DFT results

[PBEsol] germanium-I, at 4 GPa: bulk modulus B_0 = 87 GPa [measured: Ge (diamond, Fd-3m) at ambient pressure: bulk modulus = 75 GPa (300 K)]
[PBEsol+D3(BJ)] SrMg3O4 (space group Pm-3m): bulk modulus B_0 = 125 GPa
[PET-OMAD-S (machine-learned potential)] Ir₃Cu (space group No. 221): bulk modulus B_0 = 297 GPa
[PET-OMAD-S (machine-learned potential)] TiHf₂C₃ (space group No. 164): bulk modulus B_0 = 230 GPa